With ωB97M-V//ωB97X-D3(BJ), we obtain for the gas-phase reaction between WOCl4 and HCOOH yielding the addition product W(HCOO)(OH)Cl4 an Eckart tunneling correction factor for the highest transition state at 100 °C of 1, an Eckart tunneling correction factor for the highest transition state at 200 °C of 1, an Eckart tunneling correction factor for the highest transition state at 300 °C of 1 and an Eckart tunneling correction factor for the highest transition state at 400 °C of 1.